We ran r²SCAN on V2W3CN4 [P3m1, #156] and found that its electronic DOS in a window of about ±0.2 eV centered on the Fermi energy is 0.397 states/eV per atom. When Cs2AgScCl6 [Fm-3m, #225] is calculated with r²SCAN, the average volume per atom is 29 A^3/atom. We ran rev-vdW-DF2 on SnPbYI7 [Cm, #8] and found that its average volume per atom is 41 A^3/atom. We ran HSE on Cd3InGa2Sb3S3 [Cm, #8] and found that its average volume per atom is 28 A^3/atom. We ran r²SCAN+rVV10 on Hf2CrMn3 [R-3m] (-1.5% uniaxial strain along [1-100]) (remark: doubtful) and found that its electronic DOS in a window of about ±0.2 eV centered on the Fermi energy is 0.600 states/eV per atom, its DOS spin polarization near EF is 5.27 % and its maximum local spin moment is 2.686 μ_B. We ran PBEsol on HSE06 bands+SOC on MgCdS2 [P3m1, #156] (-3% uniaxial strain along [1-100]) and found that its isotropic average of the electron mobility at T = 300 K is 265.1 cm2/V·s, its longitudinal electron mobility (parallel to stress, 300 K) is 263.6 cm2/V·s, its average μe perpendicular to the stress direction at T = 300 K is 265.9 cm2/V·s, its Tr(μh)/3 at T = 300 K is 24.89 cm2/V·s, its hole mobility parallel to the applied stress at 300 K is 49.58 cm2/V·s and its average μh normal to the stress axis at 300 K is 12.54 cm2/V·s. When Li2YSbTe4 [P2/m, #10] is calculated with r²SCAN, the lattice constant a is 7.486 Å, the b-axis lattice constant is 4.340 Å, the cell length c is 7.563 Å, the crystal density is 5.274 g/cm3, the mean nearest-neighbor separation is 3.059 Å and the conventional-cell β is 109.6 °. When Nb3WO8 [Pm-3m, #221] (+2.4% uniaxial strain along [111]) is calculated with HSE (remark: without LO-TO splitting), the highest-frequency Γ mode without LO–TO splitting is 624 1/cm. We ran HSE on RbAlF4 [P4/mmm] and found that its formation energy from the elements is -3.5 eV atom⁻¹. When Cd3PbSTe3 [P3m1, #156] is calculated with HSE, the calculated min. direct gap is 1.231 eV and the harmonic average of the effective mass of holes over crystal directions is 0.380 m₀. When Mn2AlGe [I4mm, #107] (+2% uniaxial strain along [110]) is calculated with r²SCAN, the strain averaged over the two transverse directions is -0.414 %. When BaTiMnAs2O [Pmmm, #47] is calculated with GGA-PBEsol, the total magnetic moment per atom is 0.5 μB/atom. When Sc2ZnO4 [R3m, #160] (at 4 GPa) is calculated with r²SCAN, the change in cell volume is -2.306 %. We ran EV93 on AlB2-type MnB2 [P6/mmm] (+1.5% uniaxial strain along [1-100]) and found that its total magnetic moment per atom is 0.0 μB/atom. In experiments on unstrained MnB2 (AlB2 type, P6/mmm), the saturation moment per atom is 0.0633 μB. We ran PET-OMat-S (machine-learned potential) on BaPd2Cu3 [P6/mmm] and found that its shear modulus (VRH average) is 35.12 GPa, its VRH Young's modulus is 92.39 GPa, its elastic stiffness c11 is 113.0 GPa, its elastic stiffness c12 is 56.77 GPa, its elastic stiffness c13 is 66.21 GPa and its elastic stiffness c33 is 161.1 GPa. We ran GGA-PBEsol on CaAuAs [P63mc, #186] and found that its shear modulus (VRH average) is 33.16 GPa, its VRH Young's modulus is 84.88 GPa, its elastic stiffness c11 is 160.7 GPa, its elastic stiffness c12 is 88.20 GPa, its elastic stiffness c13 is 28.50 GPa and its elastic stiffness c33 is 62.53 GPa.